First-principles data

Task: estimate the GLLB-SC result for CdZnTe₂ in P4̄m2 (under uniaxial strain of +2% in the [110] direction).
Answer: hole mass (harmonic mean over directions) 0.209 m_e

Task: estimate the r²SCAN result for LiVSe2 in R3m (+1.5% biaxial strain in the (0001) plane, other dimensions held).
Answer: hole mass (harmonic mean over directions) 1.226 m_e, energy relative to the unstrained cell 4.495 meV/atom and mean in-plane stress, positive in tension 2.747 GPa

Q: What does PBEsol give for Na2NiO2 in Immm (-1.5% biaxial strain in the (100) plane) (remark: doubtful)?
A: The hole mass (harmonic mean over directions) is 3.461 m_e.

Q: What does LDA give for silver tetracyanoborate (AgBC₄N₄) in P4̄3m (under uniaxial strain of +1.6% in the [001] direction) (remark: doubtful)?
A: The hole mass (harmonic mean over directions) is 5.411 m_e.

Task: estimate the rev-vdW-DF2 result for C2H4O2SSe in Pc (at 1.5 GPa).
Answer: hole mass (harmonic mean over directions) 1.387 m_e

Task: estimate the PBEsol result for Cs₂LiInCl₆ in Fm3̄m (remark: doubtful).
Answer: hole mass (harmonic mean over directions) 1.325 m_e

Q: What does PBEsol give for LiBaTeF in P4/nmm?
A: The hole mass (harmonic mean over directions) is 0.628 m_e.

Q: What does PBEsol give for cubic SrTiO3 in Pm-3m (remark: doubtful)?
A: The hole mass (harmonic mean over directions) is 1.114 m_e.